Calculated properties

Formula	Symmetry	System	Functional	Remark	Surface energy [J m-2]
Cs2TeCl4I2	I4/mmm	(101) surface, 6.3 Å film	LDA	doubtful: it includes the strain energy of another functional's geometry	0.09